Calculated properties

formula; case; method; remark; result
metathesis reaction MoO2Cl2 + BH3 → MoH(O)2Cl + BH2Cl in the gas phase; -; CCSD(T)//ωB97X-D3(BJ); not checked against measurements; heat of reaction ΔH at 298 K 30.8 kJ mol⁻¹
gas-phase silylation Rh(cod)Cp + SiH4 → Rh(SiH3)(cod) + CpH; cod: 1,5-cyclooctadiene; PBE0-D3(BJ)//ωB97X-D3(BJ); not checked against measurements; heat of reaction ΔH at 298 K 164.6 kJ mol⁻¹
the gas-phase reaction TiI4 + SiH4 → TiHI3 + SiH3I; -; CCSD(T)//PBE0-D3(BJ); not checked against measurements; heat of reaction at 298 K (ΔH, negative if exothermic) 107.2 kJ mol⁻¹
gas-phase protolysis RuCp2 + HI → RuCpI + CpH; -; PBE0-D3(BJ)//ωB97X-D3(BJ); the same calculation in ωB97M-V missed its lab check on transition metals' reaction enthalpies; heat of reaction ΔH at 298 K 170.2 kJ mol⁻¹
gas-phase silylation SiHCl3 + SiHCl3 → SiHCl2SiCl3 + HCl; -; ωB97M-V//ωB97X-D3(BJ); not checked against measurements; "heat of reaction ΔH at 298 K 102.9 kJ mol⁻¹; Gibbs free energy of reaction at 100 °C and 1 bar 107.0 kJ mol⁻¹; Gibbs free energy of reaction at 200 °C and 1 bar 109.0 kJ mol⁻¹; Gibbs free energy of reaction at 300 °C and 1 bar 111.1 kJ mol⁻¹; Gibbs free energy of reaction at 400 °C and 1 bar 113.2 kJ mol⁻¹"
gas-phase reaction ZnH2 + H2S → ZnH(SH) + H2; -; CCSD(T)//PBE0-D3(BJ); not checked against measurements; heat of reaction at 298 K (ΔH, negative if exothermic) -85.2 kJ mol⁻¹
vapor-phase conversion of SiHCl3 and SiH3 into SiHCl2 and SiH3Cl by an abstraction mechanism; -; ωB97M-V//ωB97X-D3(BJ); -; "heat of reaction ΔH at 298 K 6.9 kJ mol⁻¹; Gibbs free energy of reaction at 100 °C and 1 bar 0.8 kJ mol⁻¹; Gibbs free energy of reaction at 200 °C and 1 bar -0.7 kJ mol⁻¹; Gibbs free energy of reaction at 300 °C and 1 bar -2.1 kJ mol⁻¹; Gibbs free energy of reaction at 400 °C and 1 bar -3.5 kJ mol⁻¹"
gas-phase reaction HBr → Br + H; -; r²SCAN+rVV10//PBE0-D3(BJ); not checked against measurements; ΔH_rxn at 298 K 360.9 kJ mol⁻¹
the gas-phase oxidative addition Rh(acac) + HI → RhH(acac)I; acac: acetylacetonate; PW6B95-D3(BJ)//ωB97X-D3(BJ); "the same calculation in ωB97M-V missed its lab check on transition metals' reaction enthalpies; a ground state's spin is unsure"; heat of reaction ΔH at 298 K -188.7 kJ mol⁻¹
gas-phase reaction between RuO4 and CH3OH yielding the addition product RuO3(CH3O)(OH); -; ωB97M-V//ωB97X-D3(BJ); "not checked against measurements; a species has a lower, rearranged form"; "heat of reaction ΔH at 298 K 91.7 kJ mol⁻¹; Gibbs free energy of reaction at 100 °C and 1 bar 146.8 kJ mol⁻¹; Gibbs free energy of reaction at 200 °C and 1 bar 161.7 kJ mol⁻¹; Gibbs free energy of reaction at 300 °C and 1 bar 176.4 kJ mol⁻¹; Gibbs free energy of reaction at 400 °C and 1 bar 190.9 kJ mol⁻¹"
gas-phase reaction CH2CHOH → CH2CHO + H; -; RPBE//PBE0-D3(BJ); not checked against measurements; ΔH_rxn at 298 K 323.1 kJ mol⁻¹
gas-phase reaction CF2CCHC(CF2)OH → CF2CCHC(CF2)O + H; -; rev-vdW-DF2//PBE0-D3(BJ); -; ΔH_rxn at 298 K 333.4 kJ mol⁻¹
gas-phase reaction CH3CH2SH + Si(O)(OSiH3)3 → CH3CHSH + Si(OH)(OSiH3)3; "second reactant: a molecular model of a non-bridging oxygen, which is an Si-O radical; surface modeled: silica"; ωB97M-V//ωB97X-D3(BJ); not checked against measurements; "heat of reaction ΔH at 298 K -117.2 kJ mol⁻¹; Gibbs free energy of reaction at 100 °C and 1 bar -118.5 kJ mol⁻¹; Gibbs free energy of reaction at 200 °C and 1 bar -119.4 kJ mol⁻¹; Gibbs free energy of reaction at 300 °C and 1 bar -120.5 kJ mol⁻¹; Gibbs free energy of reaction at 400 °C and 1 bar -121.8 kJ mol⁻¹"
the gas-phase reaction Al(CH3CH(CH2)CH3)2(iPr-amd) → AlH(CH3CH(CH2)CH3)(iPr-amd) + CH3C(CH2)CH3; iPr-amd: N,N'-diisopropylacetamidinate; ωB97M(2)//PBE0-D3(BJ); the same calculation in ωB97M-V missed its lab check; ΔH_rxn at 298 K 107.5 kJ mol⁻¹
gas-phase reaction SiCl4 + HN(CH3)2 → SiCl3N(CH3)2 + HCl; -; PBE0-D3(BJ)//ωB97X-D3(BJ); -; heat of reaction ΔH at 298 K 10.7 kJ mol⁻¹
gas-phase reaction PtF3 → PtF2 + F; -; ωB97M(2)//PBE0-D3(BJ); "not checked against measurements; spin-orbit coupling is treated only roughly"; ΔH_rxn at 298 K 223.8 kJ mol⁻¹
the gas-phase oxidative addition Mo(CH2CHCH2)Cp(CO) + HI → MoH(CH2CHCH2)CpI(CO); -; r²SCAN-D4//ωB97X-D3(BJ); the same calculation in ωB97M-V missed its lab check on transition metals' reaction enthalpies; heat of reaction ΔH at 298 K -133.8 kJ mol⁻¹
gas-phase reaction SbH2Br → SbH + HBr; -; ωB97M-V//PBE0-D3(BJ); not checked against measurements; "heat of reaction at 298 K (ΔH, negative if exothermic) 159.9 kJ mol⁻¹; Gibbs free energy change of the reaction at 298 K and 1 bar 124 kJ mol⁻¹; Gibbs free energy change of the reaction at 500 K and 1 bar 100 kJ mol⁻¹; Gibbs free energy change of the reaction at 700 K and 1 bar 75 kJ mol⁻¹"
gas-phase reaction Sn(tBu)Cl3 → SnHCl3 + Me2C=CH2; -; ωB97M(2)//PBE0-D3(BJ); not checked against measurements; heat of reaction at 298 K (ΔH, negative if exothermic) 122.1 kJ mol⁻¹
gas-phase reaction SiI3N(C(CH3)(NCH(CH3)2))(CH(CH3)2) → SiI3NHCH(CH3)2 + CH3CH(CH3)NCCH2; -; r²SCAN-D4//PBE0-D3(BJ); not checked against measurements; ΔH_rxn at 298 K 137.4 kJ mol⁻¹
gas-phase reaction Te(iPr)2 → TeH(iPr) + propene; -; ωB97M(2)//PBE0-D3(BJ); not checked against measurements; heat of reaction at 298 K (ΔH, negative if exothermic) 93.6 kJ mol⁻¹
gas-phase insertion pathway from Ti(CH3)Cl3 + SiH2 to Ti(SiH2Cl)(CH3)Cl2; -; r²SCAN-D4//ωB97X-D3(BJ); the same calculation in ωB97M-V missed its lab check on transition metals' reaction enthalpies; heat of reaction ΔH at 298 K -137.1 kJ mol⁻¹
gas-phase reaction Ga(iBu)Cl2 → GaHCl2 + Me2C=CH2; -; PBE0-D3(BJ); not checked against measurements; "heat of reaction at 298 K (ΔH, negative if exothermic) 118.8 kJ mol⁻¹; reaction entropy at 298 K and 1 bar 166 J/(mol K)"
the gas-phase protolysis IrCl(CO)3 + HCOOH → Ir(HCOO)(CO)3 + HCl; -; PBE0-D3(BJ)//ωB97X-D3(BJ); the same calculation in ωB97M-V missed its lab check on transition metals' reaction enthalpies; heat of reaction ΔH at 298 K 45.0 kJ mol⁻¹